First-principles data

| compound | symmetry | case | functional | average volume per atom [Å³/atom] |
|---|---|---|---|---|
| Al3Ga3As2Sb4 | Pm | 1 + 1 superlattice | DFT-r2SCAN | 27 |
| hexagonal PbSiC2 | P63mc, hexagonal | - | DFT-PBE | 14 |
| orthorhombic Ga2AlInSb4 | Pmm2, orthorhombic | 1/1 SL | LAK | 32 |
| rhombohedral AlGaPAs | R3m, rhombohedral | - | SevenNet-l3i5 (machine-learned potential) | 22 |